DFT results

At the LDA on r2SCAN+rVV10 geometries level, a free-standing HfO2 slab (parent phase: polar orthorhombic Pca21, orientation: (111), cation layers: 6) (polar axis c, with 1 × (OH⁻ added on the positive face and H⁺ added on the negative face), doped with 1 Al for Hf and 1 interstitial H per 45 Å² cell, dopants in the outermost cation layer at the polarization's positive face) (remark: not checked against measurements) shows a dopant solution energy (sources: corundum and H2O, sink: monoclinic HfO2) of -0.568 eV per Al.